a-SiO₂ with OH coverage of 4.1 nm⁻², C atom (in C3H9OSi; bonded to 3 H and Si; one of 2 alike) of the adsorbed product of the step O-H* + SiMe3(OMe) → O-SiMe2(OMe)* + CH4, θ = 0.69 nm⁻²; r2SCAN on r2SCAN+rVV10 geometries (remark: one small patch, and a learned potential made the glass; the surface is metastable, as it has a lower form; the product may have lower forms); Bader atomic charge q(C) in the electronic ground state -0.78 e; C Bader charge (core-hole state, incl. hole charge) -1.41 e; Bader electron gain ΔN of the adsorbate in response to core ionization (overestimates the transferred charge) 0.08; initial-state C 1s CLS range over like atoms (max − min) 0.08 eV
Ru(0001)-(2×2) with 0.25 ML of O in hcp sites, C atom (in C8H10O2Ru; bonded to 3 C and Ru; one of 2 alike) of the adsorbed product of the step Ru(dmbd)(CO)3 → Ru(dmbd)(CO)2* + CO* (dmbd = 2,3-dimethylbutadiene), θ = 0.99 nm⁻²; r2SCAN on r2SCAN+rVV10 geometries (remark: the product may have lower forms); Bader atomic charge q(C) in the electronic ground state -0.12 e; C Bader charge (core-hole state, incl. hole charge) -1.21 e; Bader electron gain ΔN of the adsorbate in response to core ionization (overestimates the transferred charge) 0.87